{"formula": "surface reaction AlH2_ads → AlH_ads + H_ads on single-crystal Ru(0001)", "xc": "harmonic transition-state theory on RPBE//rev-vdW-DF2", "log10 of the forward rate constant in s⁻¹ at 200 °C": 12.4, "log10 of the forward rate constant in s⁻¹ at 300 °C": 12.4, "log10 of the forward rate constant in s⁻¹ at 400 °C": 12.5, "log10 of the backward rate constant in site⁻¹ s⁻¹ at 300 °C and unit coverages": 13.1}